At the PBEsol level, Sn₄SbP₂ (R3̄m) shows a density of states within about 0.2 eV of the Fermi energy of 0.370 states/eV per atom, a Voigt–Reuss–Hill shear modulus of 28.15 GPa, a VRH Young's modulus of 72.49 GPa, an elastic constant C11 of 91.27 GPa, an elastic constant C12 of 36.51 GPa and an elastic constant C13 of 43.98 GPa. At the rev-vdW-DF2 level, a sheet of VS2 (Cmce) (2 layers) shows a density of states within about 0.2 eV of the Fermi energy of 0.514 states/eV per atom, a spin polarization near the Fermi level of -29.48 % and a largest on-site spin moment of 0.756 Bohr magnetons. At the HISS level, the (100) surface of CoPt2 (I4/mmm) (5.4 Å film) shows a density of states within about 0.2 eV of the Fermi energy of 0.285 states/eV per atom, a spin polarization near the Fermi level of 28.88 % and a largest on-site spin moment of 2.491 Bohr magnetons. At the r2SCAN level, the (10-10) surface of RuB (P63/mmc) (4.9 Å film) shows a density of states within about 0.2 eV of the Fermi energy of 0.535 states/eV per atom.